Relaxed structures from a DFT study of Ni on Si's site at the Si core of the Lomer edge dislocation in SiC (F-43m)

They can include metastable forms and reference structures, such as a clean host or a free molecule. Learned potentials proposed many of the starting structures, and made any amorphous part.

The defect in the dipole's cell (C280NiSi279, charge +2), relaxed in r2SCAN:
560
Lattice="15.3561 -15.482 -1.5404 15.3562 15.482 1.5401 0 0 12.3218" pbc="T T T"
Si 15.312 -13.82 0.001
C 13.916 -12.652 0
C 16.971 -12.726 0
Si 15.749 -9.4 -0.001
Si 18.833 -9.443 -0.001
Si 12.738 -9.322 0.001
Si 9.728 -9.212 0.001
C 20.432 -8.352 0
C 14.277 -8.267 0
C 17.317 -8.309 -0.002
C 8.186 -8.196 0.001
C 11.269 -8.208 0.001
Si 6.646 -5.167 -0.004
Si 9.727 -5.165 -0.004
Si 12.739 -5.077 -0.001
Si 15.737 -4.994 0.001
Si 18.822 -4.948 0
Si 21.966 -4.876 0
Si 25.119 -4.877 0
C 8.18 -4.167 -0.005
C 5.181 -4.057 0.001
C 11.193 -4.057 -0.001
C 14.164 -3.91 0.002
C 17.214 -3.861 0
C 20.338 -3.79 0
C 26.746 -3.79 0
C 23.542 -3.691 0
Si 7.061 -1.01 0.024
Si 9.349 -1.031 0.017
Si 4.175 -0.677 0.004
Si 12.204 -0.673 0.006
Si 1.12 -0.585 0.002
Si 15.253 -0.582 0.002
Si 18.356 -0.516 0
Si 28.729 -0.516 0
Si 21.55 -0.365 0
Si 25.535 -0.365 0
C 15.067 -14.906 1.54
Si 14.073 -11.565 1.541
Si 17.123 -11.632 1.54
C 18.762 -10.562 1.54
C 15.665 -10.491 1.54
C 12.676 -10.374 1.541
Si 8.186 -7.187 1.54
Si 11.272 -7.188 1.539
Si 14.289 -7.199 1.54
Si 17.329 -7.196 1.54
Si 20.435 -7.2 1.54
Si 23.543 -7.201 1.54
C 6.641 -6.173 1.539
C 9.728 -6.171 1.538
C 12.776 -6.118 1.539
C 15.789 -6.086 1.541
C 18.867 -6.076 1.54
C 21.987 -6.034 1.54
Si 8.19 -3.173 1.542
Si 5.247 -3.015 1.542
Si 11.13 -3.018 1.543
Si 14.046 -2.824 1.541
Si 17.099 -2.759 1.541
Si 20.257 -2.666 1.54
Si 26.828 -2.666 1.54
Si 23.542 -2.536 1.54
C 9.607 -2.051 1.541
C 6.771 -2.048 1.541
C 3.932 -1.757 1.54
C 12.445 -1.759 1.54
C 15.464 -1.67 1.54
C 18.558 -1.612 1.54
C 28.528 -1.611 1.54
C 21.771 -1.48 1.54
C 25.315 -1.48 1.54
Si 10.143 1.444 1.546
Si 3.048 1.6 1.542
Si 13.329 1.602 1.542
Si 16.418 1.663 1.541
Si 19.438 1.757 1.54
Si 27.647 1.757 1.54
Si 22.254 2.084 1.54
Si 24.832 2.084 1.54
C 8.185 2.415 1.542
C 4.785 2.657 1.541
C 11.593 2.659 1.541
C 14.761 2.759 1.541
C 17.814 2.83 1.54
C 20.7 3.048 1.54
C 26.386 3.048 1.54
C 23.543 3.321 1.54
Si 6.623 5.956 1.543
Si 9.752 5.955 1.542
Si 12.901 6.042 1.54
Si 15.981 6.084 1.54
Si 18.991 6.16 1.541
Si 22.001 6.27 1.541
C 8.187 7.115 1.541
C 11.297 7.131 1.54
C 14.415 7.177 1.54
C 17.454 7.217 1.54
C 20.46 7.274 1.541
Si 18.987 10.406 1.539
Si 12.906 10.534 1.54
Si 15.992 10.489 1.541
C 14.514 11.621 1.541
C 17.564 11.573 1.542
Si 6.245 1.453 1.553
Si 15.312 -13.82 3.08
C 13.916 -12.652 3.081
C 16.971 -12.726 3.081
Si 15.748 -9.399 3.081
Si 18.833 -9.443 3.081
Si 12.736 -9.32 3.081
Si 9.728 -9.21 3.081
C 20.432 -8.352 3.081
C 14.276 -8.265 3.081
C 17.316 -8.309 3.083
C 8.186 -8.194 3.081
C 11.266 -8.203 3.081
Si 6.647 -5.163 3.081
Si 9.727 -5.162 3.081
Si 12.739 -5.075 3.08
Si 15.736 -4.992 3.081
Si 18.822 -4.948 3.081
Si 21.966 -4.876 3.08
Si 25.119 -4.876 3.08
C 8.185 -4.174 3.081
C 5.179 -4.057 3.08
C 11.197 -4.06 3.08
C 14.165 -3.908 3.08
C 17.215 -3.861 3.08
C 20.339 -3.79 3.08
C 26.747 -3.79 3.08
C 23.543 -3.691 3.08
Si 7.043 -1.027 3.08
Si 9.343 -1.037 3.081
Si 4.176 -0.674 3.08
Si 12.204 -0.676 3.08
Si 1.121 -0.583 3.081
Si 15.254 -0.583 3.081
Si 18.357 -0.516 3.08
Si 28.729 -0.516 3.08
Si 21.55 -0.365 3.08
Si 25.535 -0.365 3.08
C 5.902 0.382 3.08
C 10.477 0.379 3.081
C 2.801 0.516 3.081
C 13.576 0.517 3.08
C 16.664 0.577 3.081
C 19.76 0.673 3.08
C 27.326 0.673 3.08
C 22.725 1.068 3.08
C 24.361 1.068 3.08
Si 8.189 3.591 3.081
Si 4.911 3.77 3.081
Si 11.468 3.768 3.081
Si 14.607 3.853 3.081
Si 17.657 3.917 3.081
Si 20.608 4.097 3.081
Si 26.477 4.098 3.081
Si 23.543 4.284 3.081
C 6.598 4.788 3.081
C 9.777 4.787 3.081
C 12.969 4.923 3.081
C 16.066 4.994 3.081
C 19.053 5.108 3.081
C 22.013 5.269 3.081
C 25.073 5.269 3.081
Si 11.294 8.282 3.081
Si 14.402 8.288 3.081
Si 17.44 8.284 3.08
Si 20.457 8.292 3.08
C 9.742 9.449 3.081
C 12.863 9.408 3.081
C 15.942 9.399 3.081
C 18.955 9.366 3.08
Si 14.63 12.722 3.081
Si 17.685 12.659 3.081
C 16.267 13.812 3.081
C 15.069 -14.906 4.621
Si 14.074 -11.565 4.62
Si 17.126 -11.635 4.621
C 18.768 -10.571 4.627
C 15.668 -10.492 4.622
C 12.677 -10.374 4.62
Si 8.186 -7.187 4.621
Si 11.272 -7.188 4.622
Si 14.289 -7.199 4.621
Si 17.328 -7.195 4.621
Si 20.436 -7.2 4.621
Si 23.543 -7.201 4.62
C 6.641 -6.173 4.622
C 9.728 -6.171 4.623
C 12.776 -6.118 4.622
C 15.789 -6.085 4.621
C 18.867 -6.075 4.621
C 21.987 -6.034 4.621
Si 8.19 -3.173 4.619
Si 5.247 -3.015 4.619
Si 11.13 -3.018 4.617
Si 14.046 -2.824 4.62
Si 17.099 -2.759 4.62
Si 20.257 -2.665 4.621
Si 26.828 -2.666 4.621
Si 23.542 -2.536 4.621
C 9.607 -2.051 4.62
C 6.771 -2.049 4.619
C 3.932 -1.757 4.621
C 12.445 -1.759 4.621
C 15.464 -1.67 4.621
C 18.558 -1.612 4.621
C 28.528 -1.611 4.621
C 21.771 -1.48 4.621
C 25.315 -1.48 4.621
Si 10.143 1.444 4.615
Si 6.245 1.453 4.609
Si 3.048 1.6 4.619
Si 13.329 1.601 4.619
Si 16.418 1.663 4.62
Si 19.438 1.757 4.621
Si 27.647 1.757 4.62
Si 22.254 2.084 4.621
Si 24.832 2.084 4.621
C 8.185 2.415 4.619
C 4.785 2.657 4.62
C 11.593 2.659 4.62
C 14.761 2.759 4.621
C 17.814 2.83 4.621
C 20.7 3.047 4.621
C 26.386 3.047 4.621
C 23.543 3.321 4.621
Si 6.623 5.956 4.619
Si 9.752 5.955 4.619
Si 12.901 6.042 4.621
Si 15.982 6.085 4.621
Si 18.992 6.161 4.621
Si 22.001 6.271 4.621
C 8.187 7.115 4.62
C 11.297 7.131 4.621
C 14.416 7.177 4.621
C 17.455 7.219 4.621
C 20.461 7.277 4.621
Si 18.992 10.409 4.621
Si 12.907 10.534 4.621
Si 15.995 10.491 4.621
C 14.515 11.622 4.621
C 17.567 11.576 4.621
Si 7.061 -1.011 6.137
Si 9.349 -1.031 6.144
Si 8.188 3.6 6.149
Si 15.315 -13.822 6.16
C 13.919 -12.653 6.161
C 16.979 -12.73 6.162
Si 15.75 -9.4 6.161
Si 18.833 -9.443 6.162
Si 12.739 -9.323 6.16
Si 9.729 -9.212 6.16
C 20.433 -8.353 6.161
C 14.278 -8.267 6.161
C 17.317 -8.309 6.161
C 8.186 -8.196 6.16
C 11.269 -8.208 6.16
Si 6.646 -5.167 6.165
Si 9.727 -5.165 6.165
Si 12.739 -5.076 6.162
Si 15.736 -4.993 6.16
Si 18.823 -4.948 6.161
Si 21.966 -4.876 6.161
Si 25.119 -4.877 6.161
C 8.18 -4.167 6.166
C 5.18 -4.058 6.159
C 11.192 -4.057 6.162
C 14.164 -3.91 6.159
C 17.214 -3.861 6.161
C 20.338 -3.79 6.161
C 26.746 -3.79 6.161
C 23.542 -3.691 6.161
Si 4.175 -0.677 6.157
Si 12.204 -0.673 6.155
Si 1.12 -0.585 6.16
Si 15.253 -0.582 6.159
Si 18.356 -0.516 6.16
Si 28.729 -0.516 6.16
Si 21.55 -0.365 6.161
Si 25.535 -0.365 6.161
C 5.911 0.387 6.156
C 10.475 0.384 6.16
C 2.805 0.516 6.161
C 13.574 0.518 6.161
C 16.662 0.577 6.161
C 19.76 0.673 6.161
C 27.327 0.673 6.161
C 22.724 1.068 6.161
C 24.361 1.068 6.161
Si 4.921 3.763 6.155
Si 11.465 3.767 6.159
Si 14.605 3.852 6.161
Si 17.656 3.917 6.161
Si 20.607 4.097 6.161
Si 26.478 4.097 6.16
Si 23.543 4.284 6.161
C 6.599 4.788 6.16
C 9.776 4.788 6.16
C 12.967 4.922 6.162
C 16.064 4.993 6.161
C 19.053 5.108 6.161
C 22.012 5.268 6.16
C 25.073 5.269 6.16
Si 11.293 8.282 6.161
Si 14.402 8.288 6.161
Si 17.44 8.284 6.162
Si 20.457 8.292 6.162
C 9.741 9.449 6.161
C 12.862 9.407 6.161
C 15.942 9.399 6.161
C 18.955 9.366 6.161
Si 14.63 12.722 6.161
Si 17.685 12.659 6.16
C 16.267 13.812 6.161
C 15.072 -14.905 7.701
Si 14.075 -11.566 7.701
Si 17.128 -11.635 7.701
C 18.769 -10.569 7.701
C 15.669 -10.493 7.701
C 12.678 -10.375 7.701
Si 8.186 -7.192 7.701
Si 11.275 -7.193 7.7
Si 14.29 -7.2 7.701
Si 17.329 -7.195 7.701
Si 20.436 -7.2 7.701
Si 23.543 -7.201 7.701
C 6.64 -6.178 7.702
C 9.732 -6.179 7.7
C 12.777 -6.12 7.701
C 15.789 -6.085 7.701
C 18.868 -6.075 7.701
C 21.988 -6.034 7.701
Si 8.199 -3.181 7.718
Si 5.223 -3.028 7.709
Si 11.138 -3.029 7.701
Si 14.052 -2.832 7.698
Si 17.1 -2.761 7.701
Si 20.257 -2.666 7.701
Si 26.827 -2.666 7.701
Si 23.542 -2.536 7.701
C 6.765 -2.057 7.671
C 9.6 -2.039 7.699
C 3.921 -1.763 7.696
C 12.444 -1.764 7.696
C 15.461 -1.671 7.701
C 18.557 -1.611 7.701
C 28.527 -1.612 7.701
C 21.77 -1.48 7.701
C 25.315 -1.48 7.701
Si 6.314 1.458 7.662
Si 10.11 1.461 7.68
Si 3.055 1.591 7.7
Si 13.316 1.604 7.696
Si 16.413 1.663 7.7
Si 19.436 1.757 7.701
Si 27.649 1.757 7.701
Si 22.253 2.084 7.701
Si 24.832 2.084 7.701
C 8.186 2.42 7.691
C 4.805 2.633 7.715
C 11.578 2.656 7.702
C 14.753 2.757 7.702
C 17.811 2.83 7.701
C 20.699 3.047 7.701
C 26.387 3.047 7.701
C 23.543 3.321 7.701
Si 6.624 5.956 7.7
Si 9.751 5.955 7.7
Si 12.899 6.041 7.701
Si 15.98 6.084 7.701
Si 18.991 6.16 7.701
Si 22 6.27 7.701
C 8.187 7.115 7.701
C 11.296 7.13 7.701
C 14.414 7.177 7.701
C 17.453 7.217 7.701
C 20.46 7.274 7.701
Si 18.987 10.405 7.703
Si 12.906 10.533 7.701
Si 15.992 10.489 7.7
C 14.514 11.621 7.701
C 17.564 11.573 7.7
Si 15.315 -13.822 9.242
C 13.919 -12.653 9.241
C 16.98 -12.73 9.24
Si 15.751 -9.4 9.241
Si 18.833 -9.443 9.24
Si 12.739 -9.323 9.241
Si 9.729 -9.213 9.241
C 20.433 -8.353 9.241
C 14.278 -8.267 9.241
C 17.317 -8.309 9.241
C 8.186 -8.197 9.241
C 11.27 -8.209 9.241
Si 6.644 -5.175 9.241
Si 9.73 -5.177 9.241
Si 12.74 -5.08 9.241
Si 15.737 -4.994 9.241
Si 18.823 -4.949 9.241
Si 21.966 -4.876 9.241
Si 25.118 -4.877 9.241
C 8.187 -4.184 9.241
C 5.176 -4.064 9.241
C 11.193 -4.061 9.241
C 14.163 -3.91 9.241
C 17.214 -3.861 9.241
C 20.338 -3.79 9.241
C 26.746 -3.79 9.241
C 23.542 -3.691 9.241
Ni 6.975 -1.07 9.241
Si 9.41 -1.096 9.242
Si 4.16 -0.72 9.242
Si 12.227 -0.716 9.241
Si 1.117 -0.592 9.242
Si 15.253 -0.589 9.241
Si 18.355 -0.517 9.241
Si 28.729 -0.518 9.241
Si 21.55 -0.365 9.241
Si 25.534 -0.365 9.241
C 5.907 0.366 9.242
C 10.354 0.414 9.242
C 2.815 0.512 9.241
C 13.547 0.524 9.242
C 16.654 0.579 9.241
C 19.757 0.673 9.241
C 27.328 0.673 9.241
C 22.724 1.068 9.241
C 24.361 1.068 9.241
Si 8.187 3.601 9.242
Si 4.923 3.764 9.242
Si 11.461 3.767 9.241
Si 14.603 3.852 9.241
Si 17.654 3.917 9.241
Si 20.607 4.097 9.241
Si 26.479 4.097 9.241
Si 23.543 4.284 9.241
C 6.601 4.787 9.242
C 9.773 4.786 9.241
C 12.964 4.921 9.241
C 16.062 4.992 9.241
C 19.051 5.107 9.241
C 22.012 5.268 9.241
C 25.074 5.268 9.241
Si 11.293 8.281 9.241
Si 14.401 8.288 9.241
Si 17.438 8.282 9.241
Si 20.455 8.289 9.241
C 9.741 9.448 9.241
C 12.861 9.407 9.241
C 15.941 9.398 9.241
C 18.952 9.362 9.241
Si 14.627 12.72 9.241
Si 17.674 12.65 9.238
C 16.264 13.81 9.241
C 15.069 -14.906 10.782
Si 14.074 -11.566 10.782
Si 17.126 -11.635 10.781
C 18.768 -10.571 10.775
C 15.668 -10.493 10.781
C 12.678 -10.375 10.782
Si 8.186 -7.192 10.782
Si 11.274 -7.193 10.782
Si 14.29 -7.201 10.781
Si 17.329 -7.195 10.781
Si 20.436 -7.2 10.782
Si 23.543 -7.201 10.782
C 6.64 -6.178 10.781
C 9.732 -6.179 10.782
C 12.777 -6.12 10.782
C 15.789 -6.086 10.782
C 18.867 -6.076 10.781
C 21.987 -6.034 10.782
Si 8.199 -3.181 10.765
Si 5.224 -3.027 10.774
Si 11.138 -3.029 10.782
Si 14.052 -2.832 10.785
Si 17.1 -2.761 10.782
Si 20.257 -2.666 10.782
Si 26.827 -2.666 10.782
Si 23.542 -2.536 10.782
C 6.765 -2.055 10.81
C 9.6 -2.039 10.784
C 3.921 -1.763 10.787
C 12.444 -1.764 10.787
C 15.461 -1.671 10.782
C 18.557 -1.611 10.782
C 28.527 -1.612 10.782
C 21.77 -1.48 10.782
C 25.315 -1.48 10.782
Si 6.314 1.458 10.821
Si 10.11 1.461 10.803
Si 3.055 1.591 10.783
Si 13.316 1.604 10.787
Si 16.413 1.663 10.783
Si 19.436 1.757 10.782
Si 27.649 1.757 10.782
Si 22.253 2.084 10.782
Si 24.832 2.084 10.782
C 8.186 2.421 10.793
C 4.804 2.634 10.768
C 11.578 2.656 10.781
C 14.753 2.757 10.781
C 17.811 2.83 10.781
C 20.699 3.047 10.781
C 26.387 3.047 10.781
C 23.543 3.321 10.781
Si 6.624 5.956 10.783
Si 9.751 5.955 10.783
Si 12.899 6.041 10.782
Si 15.98 6.084 10.781
Si 18.99 6.159 10.781
Si 22 6.269 10.781
C 8.187 7.115 10.782
C 11.296 7.13 10.782
C 14.414 7.177 10.781
C 17.452 7.217 10.781
C 20.459 7.273 10.781
Si 18.985 10.4 10.782
Si 12.905 10.533 10.782
Si 15.991 10.488 10.782
C 14.514 11.621 10.782
C 17.565 11.573 10.782
C 5.911 0.387 12.327
C 10.475 0.384 12.323
C 2.805 0.515 12.322
C 13.574 0.518 12.322
C 16.662 0.577 12.322
C 19.76 0.673 12.322
C 27.327 0.673 12.322
C 22.724 1.068 12.322
C 24.361 1.068 12.322
Si 8.188 3.601 12.334
Si 4.921 3.763 12.328
Si 11.465 3.767 12.324
Si 14.605 3.852 12.322
Si 17.655 3.917 12.322
Si 20.607 4.097 12.322
Si 26.478 4.097 12.322
Si 23.543 4.284 12.322
C 6.599 4.788 12.323
C 9.776 4.788 12.324
C 12.967 4.922 12.321
C 16.064 4.992 12.321
C 19.052 5.107 12.322
C 22.012 5.268 12.322
C 25.074 5.268 12.322
Si 11.293 8.282 12.322
Si 14.401 8.288 12.322
Si 17.439 8.282 12.322
Si 20.455 8.289 12.322
C 9.741 9.449 12.322
C 12.862 9.407 12.322
C 15.941 9.398 12.322
C 18.952 9.362 12.322
Si 14.627 12.72 12.322
Si 17.674 12.65 12.325
C 16.264 13.81 12.323
